Calculated properties

[DFT-LDA] CuAu-type NbIr: elastic constant C13 = 238.8 GPa, elastic constant C33 = 492.8 GPa, elastic constant C44 = 158.2 GPa, Poisson's ratio (Voigt–Reuss–Hill average) = 0.327, longitudinal sound velocity vl (polycrystalline) = 5.446 km/s, polycrystalline shear wave velocity = 2.760 km/s
[DFT (PBEsol)] LiGaC (space group P63/mmc, no. 194): elastic constant C13 = 14.28 GPa, elastic constant C33 = 58.39 GPa, elastic constant C44 = 29.61 GPa, Poisson's ratio (Voigt–Reuss–Hill average) = 0.250, longitudinal sound velocity vl (polycrystalline) = 5.931 km/s, polycrystalline shear wave velocity = 3.426 km/s
[DFT (PBEsol)] MgZn3Se3Te (space group P3m1): elastic constant C13 = 34.59 GPa, elastic constant C33 = 102.5 GPa, elastic constant C44 = 17.77 GPa, Poisson's ratio (Voigt–Reuss–Hill average) = 0.325, longitudinal sound velocity vl (polycrystalline) = 4.151 km/s, polycrystalline shear wave velocity = 2.112 km/s
[r2SCAN meta-GGA] Mg5CrNi2O8 (space group P4/mmm): elastic constant C13 = 109.4 GPa, elastic constant C33 = 346.6 GPa, elastic constant C44 = 119.2 GPa, Poisson's ratio (Voigt–Reuss–Hill average) = 0.261, longitudinal sound velocity vl (polycrystalline) = 8.276 km/s, polycrystalline shear wave velocity = 4.710 km/s